Simulation summary

| Crystal | Symmetry | Case | Theory | Result |
|---|---|---|---|---|
| Ag<sub>3</sub>Pt<sub>2</sub>Sr | P6/mmm | - | HSE06 | computed bandgap energy 0.0 eV |
| PdPtRu<sub>2</sub> | P4/mmm | - | SevenNet-0 (machine-learned potential) | bulk modulus 252 GPa |
| Cd<sub>4</sub>MgSe<sub>5</sub> | R3m | biaxially strained by +2.4% in the (0001) plane, cell otherwise fixed | PBEsol | computed bandgap energy 0.6 eV |
| Al<sub>2</sub>BaSiSe<sub>6</sub> | P1 | biaxially strained by +2.4% in the (010) plane, cell otherwise fixed | r²SCAN | total energy per atom referenced to zero strain 6.122 meV/atom; direction-averaged in-plane stress σ<sub>ip</sub> (positive for tension) 1.410 GPa |